Calculated properties

According to HSE, hydrogen interstitial near the heterointerface of an amorphous La2O3 film on amorphous SiO2 (amorphous La2O3 layer, 4.0 Å away from interface 1, bonded to 1 oxygen when the charge is +2 and to 2 lanthanum when it is -1) (remark: one site in one model; its depth differs with its charge; this method missed its lab check) has a (+1/-1) charge transition level above the VBM of amorphous La2O3 of 3.23 eV, a conduction band minimum of amorphous La2O3 minus the (+1/-1) charge transition level of 1.49 eV, a (+1/-1) charge transition level above the VBM of amorphous SiO2 of 5.35 eV and a conduction band minimum of amorphous SiO2 minus the (+1/-1) charge transition level of 2.12 eV.